Calculated properties

## the reaction Rh(cod)(Cp)* + O* → Rh(cod)* + cyclo[CH(O)CHCHCHCH]* on Rh(100), cod: 1,5-cyclooctadiene
r2SCAN+rVV10//rev-vdW-DF2 results
remark: this method puts whole depositions too far uphill
ΔE_rxn (species adsorbed separately): -1.83 eV

## reaction Ir(cod)(Cp)* → Ir(cyclo[CCHCHCHCH])(cod)* + H* on Ir(111) precovered with 1.2 (Cp) per nm², 1.61 nm² cell, cod: 1,5-cyclooctadiene
harmonic transition-state theory on rev-vdW-DF2 results
remark: this method missed its lab check on clean surfaces' barriers; may be too fast, as any rise to the separated fragments isn't counted
base-10 logarithm of the forward reaction rate constant in s⁻¹ at 200 °C: 11.4
base-10 logarithm of the forward reaction rate constant in s⁻¹ at 300 °C: 11.6
base-10 logarithm of the forward reaction rate constant in s⁻¹ at 400 °C: 11.7

## clean NiSi(010) (Pnma setting, b the shortest axis), C atom (bonded to H and 2 C, and to Si of the surface) of intact adsorbed pyrrole, adsorbate coverage of 0.89 per nm²
r2SCAN+rVV10 results
remark: the thin slab distorts; the surface is metastable, as it has a lower form
C–H bond length: 1.10 Å
shortest C–C bond length: 1.50 Å
C-C bond length (max): 1.57 Å
C–Si(surf) bond length: 2.02 Å
height above the topmost non-hydrogen atom of the adsorbate-free surface: 1.7 Å

## H-passivated Si0.5Ge0.5(100)-2×1 surface with one H atom per dimer atom, band of the rock of CH3 bonded to N (the 3rd highest in wavenumber of 3 such; 6 modes per cell) at the reacting site after the step Si-H* + Hf(NMe2)4 → Si-Hf(NMe2)3* + HNMe2, 1.2 nm² surface cell
rev-vdW-DF2 results
remark: not checked against measurements; one random arrangement of the alloy; the product may have lower forms
out-of-plane IR intensity per cell: 1.6 km/mol

## hydroxylated bixbyite In2O3(111) bearing 3.4 bridging OH groups per nm², reaction O-InMe2* + N2O → O-InMe(OMe)* + N2 (oxidant's insertion; following O-H* + InMe3 → O-InMe2* + CH4; the grafted In is bonded to one O and one OH of the surface), cell area 1.78 nm²
rev-vdW-DF2//r2SCAN+rVV10 results
remark: not checked against measurements
energy change on reactant adsorption (adsorbed minus separated): -0.28 eV
overall reaction energy ΔE (isolated reactants → isolated products): -2.45 eV
reaction energy from isolated reactants to adsorbed products (before desorption): -2.57 eV
energy of desorption of the volatile reaction product: 0.12 eV

## amorphous indium gallium oxide with an atomic In:Ga ratio of 1:5, O atom (neighbours Ga at 1.87 Å (which has 4 O), Ga at 1.90 Å (5 O), Ga at 2.15 Å (3 O); 3.08 Å from the defect) at an O vacancy holding one H (charge -1; as H on metal; the missing O was bonded to 3 Ga; nearest metals Ga at 1.8 Å, Ga at 1.8 Å, Ga at 2.0 Å, Ga at 3.3 Å and Ga at 3.6 Å)
r2SCAN results
remark: such values missed their lab check; a learned potential made the glass; metals trap two of the electrons, and in HSE06 such forms are almost never as stable as charge +1
¹⁷O C_Q: 6.19 MHz
quadrupole asymmetry parameter η: 0.17

## As2Se3 in non-crystalline form, reaction As-Se + H2 → As-H + H-Se of one molecule with one As-Se bond, before the molecule arrives, at one 2.44 Å bond selected for its low-energy transition state, attacked As coordinated to 3 Se, leaving Se to 2 As at 84° to that bond
r2SCAN+rVV10 results
remark: a learned potential made the glass
net charge on the attacked As by Bader partitioning: 0.56 e
QTAIM charge of the leaving Se atom: -0.36 e

## rutile tin(IV) oxide, nearest-neighbor Al_Sn–Al_Sn pair, charge 0, spin 1, about C1 symmetry, nucleus: Al with 6 O at 1.84 to 2.12 Å, part of the defect, 2.12 Å from the atom with the most spin
r2SCAN on HSE06 geometries results
site spin magnetisation (Voronoi-cell integration): -0.015 electrons

## zinc monoxide, point defect Rh_Zn, charge 0, spin 3/2, about C3v symmetry, nucleus: O with 3 Zn at 1.96 Å and 1 Rh at 2.14 Å, 2.14 Å from the atom with the most spin
HSE06 results
isotropic hyperfine parameter a for ¹⁷O: -20.4 MHz
anisotropic ¹⁷O hyperfine coupling constant b (A∥ = a + 2b): -4.69 MHz
electric quadrupole interaction constant eQV_zz/h of O-17: -0.26 MHz
η: 0.00
site spin magnetisation (Voronoi-cell integration): 0.133 electrons
s-orbital spin population in the atom's PAW sphere: 0.008 electrons

## ScAl (space group Pm-3m), vacancy-mediated Zr diffusion, substitutional on the Sc site, paired with V_Sc
r2SCAN results
remark: not checked against measurements
Eb(solute–vacancy), with Eb > 0 for attraction: 0.09 eV

## β-Si3N4(0001) with 6.0 NH2 and 6.0 NH per nm², reaction Si-N-H* + TaCl5 → Si-N-TaCl4* + HCl (next cycle's ligand exchange; following N-H* + SiCl4 → N-SiCl3* + HCl and then N-SiCl3* + NH3 → N-SiCl2(NH2)* + HCl and then N-SiCl2(NH2)* + NH3 → N-SiCl(NH2)2* + HCl and then N-SiCl(NH2)2* + NH3 → N-Si(NH2)3* + HCl; the grafted Si is bonded to one NH of the surface), 1.50 nm² cell
RPBE//r2SCAN+rVV10 results
remark: not checked against measurements
energy change on reactant adsorption (adsorbed minus separated): -0.62 eV
overall reaction energy ΔE (isolated reactants → isolated products): 0.01 eV
reaction energy from separated reactants to separated products at the most favorable site found: -0.05 eV
reaction energy from isolated reactants to adsorbed products (before desorption): -0.05 eV
energy of desorption of the volatile reaction product: 0.06 eV

## clean Mo(100) surface after addition of 2.5 F/nm², recoil ejection of F from the surface, one trajectory with 5.9 eV imparted along the outward normal to the topmost atom, F, held to the surface by 2 F-Mo bonds, 0.79 nm² surface cell at 0 K
r2SCAN molecular dynamics results
remark: the fragment may still share charge with the slab where its flight was stopped
potential energy gain after 7.17 fs: 1.01 eV
potential energy gain after 15.37 fs: 2.37 eV
potential energy gain after 23.37 fs: 3.26 eV
potential energy gain after 34.65 fs: 3.99 eV
potential energy gain after 47.72 fs: 4.36 eV

## luzonite-type Ga3AlAs4, point defect Na_Ga, ordered structure, atoms exchanged with the bulk elements
rev-vdW-DF2 with HSE06 band edges results
remark: not checked against measurements
formation energy (EF = Eg/2): 1.96 eV
stable charge state q at midgap EF: -2 e

## hydroxylated β-Ga2O3(010), with 5.8 terminal OH and 5.8 bridging OH per nm², surface Ga atom (bonded to 4 O, and to 2 O of the adsorbate; 1.9 Å below the adsorbate-free surface's top heavy atom) beside the adsorbed product of the step OH* + CF3COOH → O2CCF3* + H2O, coverage 0.73 per nm²
PBEsol ΔSCF on r2SCAN+rVV10 geometries results
remark: its lab check passed, but had no case like this; its calibration, in a metal, may not carry over; the product may have lower forms
BE(Ga 2p3/2) relative to E_vac of the surface prior to adsorption (single-line experimental calibration): 1122.46 eV

## amorphous indium zinc oxide with an atomic In:Zn ratio of 1:5, Zn atom (bonded to 4 O; 3.62 Å from the defect) at an O vacancy with one H 4.0 Å away (charge -1; as H on metal; the missing O was bonded to 4 Zn; the metals nearest to the vacant site are In at 1.9 Å, Zn at 2.0 Å, Zn at 2.0 Å, Zn at 2.0 Å and In at 3.2 Å)
HSE06 on r2SCAN geometries results
remark: such values missed their lab check; a learned potential made the glass; it may ionize in a larger cell; metals trap two of the electrons, and in HSE06 such forms are almost never as stable as charge +1
⁶⁷Zn NMR quadrupolar coupling parameter C_Q: -11.5 MHz

## orthorhombic Hf0.5Zr0.5O2(100) on amorphous SiO2, Zr atom (bonded to 6 O at 1.99 to 2.61 Å and 1 Cl at 3.13 Å; bonded to the added Cl; 1.5 Å into the orthorhombic Hf0.5Zr0.5O2 from the interface) at an O vacancy with added Cl (charge +3; 0.5 Å into the amorphous SiO2 from the interface) in a stack
PBEsol ΔSCF on HSE06 geometries results
remark: atoms' shifts narrowly missed their lab check; one small model of the interface; the alloy is an ordered stand-in; a final state kept from drawing electrons into an empty level
Zr 3d core-level shift (CLS) referenced to the same atom in the defect-free cell: 0.65 eV
Zr 3d chemical shift due to initial-state effects, relative to the same atom in the defect-free system: 0.70 eV
final-state term of ΔEB(Zr 3d) relative to the same atom in the defect-free model: -0.05 eV

## SiH4 adsorbed on Ru/Si-terminated CsCl-type RuSi(110) precovered with 7.2 Cl per nm², supercell area of 0.97 nm²
RPBE//rev-vdW-DF2 results
remark: the same calculation in rev-vdW-DF2 missed its lab check on clean surfaces; the surface itself rearranges; the layer rearranges into a higher form than its reference, and a lower one may exist
adsorption energy E_ads (negative = bound): 0.03 eV

## amorphous SiO2 on amorphous InGaZnO4 (model 2), Zn atom (bonded to 4 O at 1.95 to 2.17 Å; 4.5 Å from the defect's centre; 0.9 Å into the amorphous InGaZnO4 from the interface) at an O vacancy with 2 N in place of 2 O beside it (charge +5; spin moment 1 μB; 4.0 Å into the amorphous InGaZnO4 from the interface) in a stack
HSE06 ΔSCF results
remark: atoms' shifts narrowly missed their lab check; one small model of the interface; the mean of any spin-split line; includes a wider rearrangement of the stack; an unsure alignment; atoms move off their sites; the defect has rebonded away from its first site
Zn 2p core-level shift (CLS) referenced to the same atom in the defect-free cell: 1.39 eV

## nitrogen diffusion along the CSL heterointerface of Cu(111) and Ru(0001), heterointerface cell of 13:12 surface cells at 16.1°, Ru lattice strained to fit by -2.7% and -2.7%
PBEsol results
remark: the same calculation in r2SCAN missed its lab check; an idealized interface; metastable, as the host can rebuild around the defect
activation energy for diffusion along [-101] (including any defect formation energy): 1.24 eV
activation energy for diffusion along [1-21] (including any defect formation energy): 1.24 eV
activation energy difference relative to bulk diffusion, along the easiest direction: 0.16 eV
minimum Qgb plus segregation energy, relative to lattice diffusion: -1.60 eV

## C (space group Fd-3m), W on C's site, charge 0, spin 1, about Td symmetry, nucleus: W with 12 C at 1.86 to 2.59 Å, part of the defect and with the most spin
DD-PBE0 on HSE06 geometries results
site spin magnetisation (Voronoi-cell integration): 1.322 electrons

## amorphous HfO2 surface at a coverage of 6.7 OH per nm², surface O atom (bonded to 2 Hf, and to Si of the adsorbate; 1.3 Å below the adsorbate-free surface's top heavy atom) beside intact adsorbed SiMe2Cl2, adsorbate coverage of 0.84 per nm²
r2SCAN on r2SCAN+rVV10 geometries results
remark: one small patch, and a learned potential made the glass; at best metastable, as a reacted form is lower; a bond of the surface opens
atoms-in-molecules (AIM) charge on O in the ground state: -1.50 e
Bader charge of O with the core hole (hole charge included): -0.89 e

## interstitial B at the Σ5 (210)[001] symmetric tilt grain boundary in CsCl-type NiAl, 1 B atom per 0.37 nm² of GB, loaded normal to the GB at 0 K, lateral dimensions fixed, 88-site bicrystal, minimum width 5.7 Å, GB spacing 14 Å, strain relative to the clean bicrystal length, tension positive
r2SCAN results
remark: not fully relaxed
normal stress σ at a strain of 15%: 12.6 GPa
normal stress σ at a strain of 18%: 11.8 GPa
normal stress σ at a strain of 21%: 12.5 GPa

## α-cristobalite SiO2(101) with 4.9 single silanols per nm², etch step (*NH)(*O)2SiF + HCl(g) → (*NH)(*O)SiClF + *OH (HCl breaking the Si-O back bond; NH in place of one of the site's O neighbours), 1.63 nm² cell
r2SCAN+rVV10 results
Si-Cl distance at the transition state (a bond that the reaction forms): 2.36 Å
O-H distance at the transition state (a bond that the reaction forms): 0.98 Å
scissile Cl–H bond length in the transition structure: 2.16 Å
scissile Si–O bond length in the transition structure: 1.86 Å

## the gas-phase oxidative addition Ir(CH2CHCH2)(CO)3 + SiH2Cl2 → IrH(CH2CHCH2)(SiHCl2)(CO)3
ωB97M-V on a saddle from the learned potential OrbMol-v2 results
remark: not checked against measurements; DFT didn't confirm this saddle
electronic energy change from the separated reactants to the transition structure on the singlet potential energy surface: 31.4 kJ mol⁻¹

## 3C-carborundum, vanadium atom occupying a Si lattice site, spin-polarized, total moment 1 μB at charge state 0 and 2 μB at charge state -1
r2SCAN results
remark: one charge would lose its carrier to a band; such barriers missed their lab check, and real ones can be far lower
classical electron-capture energy barrier from the crossing of the configuration-coordinate curves, initial charge 0: 0.14 eV
activation barrier for capture of an electron at charge 0, Marcus model: 0.14 eV
classical hole-capture energy barrier from the crossing of the configuration-coordinate curves, initial charge -1: 2.01 eV
non-radiative hole-capture barrier by Marcus theory, starting from charge state -1: 2.04 eV

## amorphous indium gallium oxide with an atomic In:Ga ratio of 3:1, Ga atom (with a share of the trapped electrons; neighbours O at 1.84, 1.94 and 1.95 Å; nearest metal Ga at 2.56 Å; 1.67 Å from the defect) at an O vacancy (charge 0; the missing O was bonded to 2 In and 2 Ga; nearest metals Ga at 1.5 Å, Ga at 1.7 Å, In at 2.5 Å, In at 2.7 Å and In at 3.6 Å)
LAK ΔSCF on r2SCAN geometries results
remark: not checked against measurements; a learned potential made the glass
Ga 2p binding energy relative to the average for gallium in the defect-free film: -0.52 eV

## elemental silicon, nearest-neighbor Se_Si–Zn_Si pair, charge +1, spin 1/2, about Cs symmetry, nucleus: Si with 4 Si at 2.36 to 2.37 Å, 3.82 Å from the atom with the most spin, mean of 2 alike
HSE06 results
remark: probably depends on the cell's size; the isotropic part lacks core polarization
smallest-magnitude principal value of the ²⁹Si hyperfine tensor: -3.42 MHz
intermediate-magnitude principal value of the ²⁹Si hyperfine tensor: -3.97 MHz
²⁹Si A-tensor eigenvalue of greatest magnitude: -17.1 MHz

## dissociation of adsorbed PF3 into PF2* and F* on Al-terminated Ni2Al3(10-11)
optB88-vdW//rev-vdW-DF2 results
remark: the same calculation in rev-vdW-DF2 missed its lab check; an adsorbate has partly split; no saddle, as the path falls straight to the products; further bonds break past the saddle; the top lies below the separated reactants or products
barrier along the proposed path, relative to the adsorbed reactant: -0.01 eV

## the aqueous cleavage of the Si-N bond of Si(NH2)F2-NHSiH3 (a cluster model of silicon nitride) by HO2⁻ (keeping its O-O bond), 3 further explicit waters, etchant at 1 mol/L, associative path
ωB97M-V/SMD//B3LYP-D4 results
remark: this method missed its lab check
electronic energy change from the isolated reactants to intermediate 3 (adduct): -125.2 kJ mol⁻¹
electronic energy ΔE of transition state 4 (H transfer) with respect to the free reactants: -93.9 kJ mol⁻¹
ΔE(INT4, adduct) vs. separated reactants: -121.5 kJ mol⁻¹
electronic energy of TS5 (Si–N bond cleavage) relative to the separated reactants: -86.8 kJ mol⁻¹
electronic energy ΔE of the product complex referenced to the free reactants: -121.4 kJ mol⁻¹

## NaCl-type ZnO with Ce on 2.08% of cation sites, compensated by 2.08% cation-site vacancies, fully relaxed, single Zn46CeO48 SQS
PBEsol results
remark: the same calculation in r2SCAN+rVV10 missed its lab check
total energy difference with respect to the wurtzite phase: 193.4 meV per formula unit

## SiO2 on strained Si0.5Ge0.5(001), lattice-matched in-plane to Si, Si dangling bond (backed by two Si and one Ge, a centre of the Pb family) near the interface, 0.9 Å into the Si0.5Ge0.5 from interface 1, total charge 0, reaction: Si• + HCl → Si-Cl + H
RPBE results
remark: one path at one site in one model; a route with other bond changes is lower; the released atom ends up bonded, not free; not checked against measurements
energy of the transition state with respect to the neutral dangling bond plus free HCl: 1.74 eV

## diffusion of the pair of substitutional Si and a vacancy on Rh sites along the Σ3 (111)[1-10] symmetric tilt grain boundary in CsCl-type RhAl
r2SCAN results
remark: not checked against measurements; a path might leave an antisite behind
Em along [1-10]: 2.12 eV
Em along [11-2]: 2.12 eV
excess migration barrier over bulk for the easiest direction: -1.42 eV
migration barrier in the easiest direction minus the bulk's, plus the segregation energy: -4.40 eV